Computed values

Q: What does scalar-relativistic r2SCAN give for a neutral Ti atom interacting with a neutral In atom in vacuum (lowest electronic state found)?
A: The highest occupied molecular orbital (HOMO) energy at r = 0.25 Å is -1.82 eV, the highest occupied molecular orbital (HOMO) energy at r = 0.3 Å is -3.29 eV, the highest occupied molecular orbital (HOMO) energy at r = 0.35 Å is -4.43 eV, the highest occupied molecular orbital (HOMO) energy at r = 0.4 Å is -4.29 eV, the highest occupied molecular orbital (HOMO) energy at r = 0.45 Å is -3.97 eV and the highest occupied molecular orbital (HOMO) energy at r = 0.5 Å is -3.69 eV.

Task: estimate the scalar-relativistic r2SCAN result for a neutral P atom interacting with a neutral Y atom in vacuum (lowest electronic state found).
Answer: highest occupied molecular orbital (HOMO) energy at r = 0.5 Å -4.52 eV, highest occupied molecular orbital (HOMO) energy at r = 0.6 Å -4.58 eV, highest occupied molecular orbital (HOMO) energy at r = 0.7 Å -4.61 eV, highest occupied molecular orbital (HOMO) energy at r = 0.8 Å -3.92 eV, highest occupied molecular orbital (HOMO) energy at r = 0.9 Å -4.12 eV and highest occupied molecular orbital (HOMO) energy at r = 1 Å -2.95 eV

Q: What does scalar-relativistic r2SCAN give for an isolated pair of neutral In and Xe atoms (lowest electronic state found)?
A: The highest occupied molecular orbital (HOMO) energy at r = 1.4 Å is -2.66 eV, the highest occupied molecular orbital (HOMO) energy at r = 1.5 Å is -2.69 eV, the highest occupied molecular orbital (HOMO) energy at r = 1.6 Å is -2.71 eV, the highest occupied molecular orbital (HOMO) energy at r = 1.8 Å is -2.70 eV, the highest occupied molecular orbital (HOMO) energy at r = 2 Å is -2.69 eV and the highest occupied molecular orbital (HOMO) energy at r = 2.2 Å is -2.69 eV.

Task: estimate the scalar-relativistic r2SCAN result for a neutral H atom interacting with a neutral Ru atom in vacuum (lowest electronic state found).
Answer: highest occupied molecular orbital (HOMO) energy at r = 1.2 Å -4.56 eV and highest occupied molecular orbital (HOMO) energy at r = 1.3 Å -4.54 eV

Q: What does scalar-relativistic r2SCAN give for a neutral As atom interacting with a neutral Se atom in vacuum (lowest electronic state found)?
A: The highest occupied molecular orbital (HOMO) energy at r = 0.6 Å is -3.37 eV, the highest occupied molecular orbital (HOMO) energy at r = 0.7 Å is -2.28 eV, the highest occupied molecular orbital (HOMO) energy at r = 0.8 Å is -2.23 eV, the highest occupied molecular orbital (HOMO) energy at r = 0.9 Å is -2.25 eV, the highest occupied molecular orbital (HOMO) energy at r = 1 Å is -2.33 eV and the highest occupied molecular orbital (HOMO) energy at r = 1.1 Å is -2.44 eV.

Q: What does scalar-relativistic r2SCAN give for an isolated pair of neutral Li and F atoms (lowest electronic state found)?
A: The highest occupied molecular orbital (HOMO) energy at r = 1.2 Å is -6.99 eV.

Q: What does scalar-relativistic r2SCAN give for a neutral Ca atom interacting with a neutral Zr atom in vacuum (lowest electronic state found)?
A: The highest occupied molecular orbital (HOMO) energy at r = 1.2 Å is -4.14 eV, the highest occupied molecular orbital (HOMO) energy at r = 1.3 Å is -3.51 eV, the highest occupied molecular orbital (HOMO) energy at r = 1.4 Å is -3.02 eV, the highest occupied molecular orbital (HOMO) energy at r = 1.5 Å is -2.70 eV, the highest occupied molecular orbital (HOMO) energy at r = 1.6 Å is -2.52 eV and the highest occupied molecular orbital (HOMO) energy at r = 1.8 Å is -2.45 eV.

Task: estimate the scalar-relativistic r2SCAN result for an isolated pair of neutral Al and Au atoms (lowest electronic state found).
Answer: highest occupied molecular orbital (HOMO) energy at r = 1.2 Å -4.06 eV, highest occupied molecular orbital (HOMO) energy at r = 1.3 Å -4.32 eV, highest occupied molecular orbital (HOMO) energy at r = 1.4 Å -4.46 eV, highest occupied molecular orbital (HOMO) energy at r = 1.5 Å -4.58 eV, highest occupied molecular orbital (HOMO) energy at r = 1.6 Å -4.70 eV and highest occupied molecular orbital (HOMO) energy at r = 1.8 Å -4.91 eV

Task: estimate the scalar-relativistic r2SCAN result for a neutral F atom interacting with a neutral Ca atom in vacuum (lowest electronic state found).
Answer: highest occupied molecular orbital (HOMO) energy at r = 0.9 Å -2.53 eV, highest occupied molecular orbital (HOMO) energy at r = 1 Å -2.52 eV, highest occupied molecular orbital (HOMO) energy at r = 1.1 Å -2.57 eV, highest occupied molecular orbital (HOMO) energy at r = 1.2 Å -2.65 eV, highest occupied molecular orbital (HOMO) energy at r = 1.3 Å -2.77 eV and highest occupied molecular orbital (HOMO) energy at r = 1.4 Å -2.91 eV

Task: estimate the scalar-relativistic r2SCAN result for a neutral Be atom interacting with a neutral Zn atom in vacuum (lowest electronic state found).
Answer: highest occupied molecular orbital (HOMO) energy at r = 0.35 Å -6.44 eV, highest occupied molecular orbital (HOMO) energy at r = 0.4 Å -6.32 eV, highest occupied molecular orbital (HOMO) energy at r = 0.45 Å -6.21 eV, highest occupied molecular orbital (HOMO) energy at r = 0.5 Å -6.14 eV, highest occupied molecular orbital (HOMO) energy at r = 0.6 Å -5.70 eV and highest occupied molecular orbital (HOMO) energy at r = 0.7 Å -5.28 eV

Task: estimate the scalar-relativistic r2SCAN result for a neutral Ar atom interacting with a neutral Kr atom in vacuum (lowest electronic state found).
Answer: highest occupied molecular orbital (HOMO) energy at r = 1.1 Å -2.36 eV, highest occupied molecular orbital (HOMO) energy at r = 1.2 Å -2.76 eV, highest occupied molecular orbital (HOMO) energy at r = 1.3 Å -2.72 eV, highest occupied molecular orbital (HOMO) energy at r = 1.4 Å -2.52 eV, highest occupied molecular orbital (HOMO) energy at r = 1.5 Å -2.14 eV and highest occupied molecular orbital (HOMO) energy at r = 1.6 Å -2.45 eV

Task: estimate the scalar-relativistic r2SCAN result for a neutral Br atom interacting with a neutral Hg atom in vacuum (lowest electronic state found).
Answer: highest occupied molecular orbital (HOMO) energy at r = 2.4 Å -6.28 eV

Q: What does scalar-relativistic r2SCAN give for a neutral F atom interacting with a neutral Te atom in vacuum (lowest electronic state found)?
A: The highest occupied molecular orbital (HOMO) energy at r = 0.2 Å is -2.47 eV, the highest occupied molecular orbital (HOMO) energy at r = 0.25 Å is -2.63 eV, the highest occupied molecular orbital (HOMO) energy at r = 0.3 Å is -3.19 eV, the highest occupied molecular orbital (HOMO) energy at r = 0.35 Å is -4.47 eV, the highest occupied molecular orbital (HOMO) energy at r = 0.4 Å is -4.97 eV and the highest occupied molecular orbital (HOMO) energy at r = 0.45 Å is -4.52 eV.

Q: What does scalar-relativistic r2SCAN give for a neutral Ge atom interacting with a neutral Se atom in vacuum (lowest electronic state found)?
A: The highest occupied molecular orbital (HOMO) energy at r = 0.25 Å is -2.45 eV, the highest occupied molecular orbital (HOMO) energy at r = 0.3 Å is -2.58 eV, the highest occupied molecular orbital (HOMO) energy at r = 0.35 Å is -3.54 eV, the highest occupied molecular orbital (HOMO) energy at r = 0.4 Å is -5.49 eV, the highest occupied molecular orbital (HOMO) energy at r = 0.45 Å is -3.91 eV and the highest occupied molecular orbital (HOMO) energy at r = 0.5 Å is -3.23 eV.

Task: estimate the scalar-relativistic r2SCAN result for a neutral Sn atom interacting with a neutral Tl atom in vacuum (lowest electronic state found).
Answer: highest occupied molecular orbital (HOMO) energy at r = 1.5 Å -5.15 eV, highest occupied molecular orbital (HOMO) energy at r = 1.6 Å -4.98 eV, highest occupied molecular orbital (HOMO) energy at r = 1.8 Å -4.71 eV, highest occupied molecular orbital (HOMO) energy at r = 2 Å -4.48 eV, highest occupied molecular orbital (HOMO) energy at r = 2.2 Å -4.33 eV and highest occupied molecular orbital (HOMO) energy at r = 2.4 Å -4.53 eV

Q: What does scalar-relativistic r2SCAN give for a neutral C atom interacting with a neutral S atom in vacuum (lowest electronic state found)?
A: The highest occupied molecular orbital (HOMO) energy at r = 0.07 Å is -2.95 eV, the highest occupied molecular orbital (HOMO) energy at r = 0.1 Å is -2.84 eV, the highest occupied molecular orbital (HOMO) energy at r = 0.125 Å is -2.74 eV, the highest occupied molecular orbital (HOMO) energy at r = 0.2 Å is -1.81 eV, the highest occupied molecular orbital (HOMO) energy at r = 0.25 Å is -2.87 eV and the highest occupied molecular orbital (HOMO) energy at r = 0.3 Å is -3.45 eV.

Q: What does scalar-relativistic r2SCAN give for a neutral Y atom interacting with a neutral In atom in vacuum (lowest electronic state found)?
A: The highest occupied molecular orbital (HOMO) energy at r = 0.7 Å is -3.41 eV, the highest occupied molecular orbital (HOMO) energy at r = 0.8 Å is -3.41 eV, the highest occupied molecular orbital (HOMO) energy at r = 0.9 Å is -3.40 eV, the highest occupied molecular orbital (HOMO) energy at r = 1 Å is -3.39 eV, the highest occupied molecular orbital (HOMO) energy at r = 1.1 Å is -3.36 eV and the highest occupied molecular orbital (HOMO) energy at r = 1.2 Å is -3.33 eV.

Q: What does scalar-relativistic r2SCAN give for a neutral Ne atom interacting with a neutral Re atom in vacuum (lowest electronic state found)?
A: The highest occupied molecular orbital (HOMO) energy at r = 3.25 Å is -4.83 eV.

Q: What does scalar-relativistic r2SCAN give for a free pair of neutral tin atoms (lowest electronic state found)?
A: The highest occupied molecular orbital (HOMO) energy at r = 1.4 Å is -6.37 eV, the highest occupied molecular orbital (HOMO) energy at r = 1.5 Å is -6.16 eV, the highest occupied molecular orbital (HOMO) energy at r = 1.6 Å is -5.97 eV, the highest occupied molecular orbital (HOMO) energy at r = 1.8 Å is -5.64 eV, the highest occupied molecular orbital (HOMO) energy at r = 2 Å is -5.35 eV and the highest occupied molecular orbital (HOMO) energy at r = 2.2 Å is -5.01 eV.

Task: estimate the scalar-relativistic r2SCAN result for an isolated pair of neutral Sb and Xe atoms (lowest electronic state found).
Answer: highest occupied molecular orbital (HOMO) energy at r = 0.35 Å -2.45 eV, highest occupied molecular orbital (HOMO) energy at r = 0.4 Å -3.08 eV, highest occupied molecular orbital (HOMO) energy at r = 0.45 Å -5.68 eV, highest occupied molecular orbital (HOMO) energy at r = 0.5 Å -6.20 eV, highest occupied molecular orbital (HOMO) energy at r = 0.6 Å -4.34 eV and highest occupied molecular orbital (HOMO) energy at r = 0.7 Å -3.72 eV

Q: What does scalar-relativistic r2SCAN give for a neutral Al atom interacting with a neutral Tc atom in vacuum (lowest electronic state found)?
A: The highest occupied molecular orbital (HOMO) energy at r = 1.8 Å is -4.23 eV, the highest occupied molecular orbital (HOMO) energy at r = 2 Å is -4.45 eV and the highest occupied molecular orbital (HOMO) energy at r = 2.2 Å is -4.41 eV.

Q: What does scalar-relativistic r2SCAN give for an isolated pair of neutral Al and Ti atoms (lowest electronic state found)?
A: The highest occupied molecular orbital (HOMO) energy at r = 1.6 Å is -3.73 eV, the highest occupied molecular orbital (HOMO) energy at r = 1.8 Å is -3.87 eV, the highest occupied molecular orbital (HOMO) energy at r = 2 Å is -3.92 eV and the highest occupied molecular orbital (HOMO) energy at r = 2.2 Å is -3.90 eV.

Task: estimate the scalar-relativistic r2SCAN result for a neutral N atom interacting with a neutral Sr atom in vacuum (lowest electronic state found).
Answer: highest occupied molecular orbital (HOMO) energy at r = 1 Å -2.46 eV, highest occupied molecular orbital (HOMO) energy at r = 1.1 Å -2.39 eV, highest occupied molecular orbital (HOMO) energy at r = 1.2 Å -2.59 eV, highest occupied molecular orbital (HOMO) energy at r = 1.3 Å -2.87 eV, highest occupied molecular orbital (HOMO) energy at r = 1.4 Å -3.13 eV and highest occupied molecular orbital (HOMO) energy at r = 1.5 Å -3.41 eV

Task: estimate the scalar-relativistic r2SCAN result for an isolated pair of neutral As and Te atoms (lowest electronic state found) (remark: the basis may hold a barely bound electron too tightly).
Answer: highest occupied molecular orbital (HOMO) energy at r = 0.4 Å -0.83 eV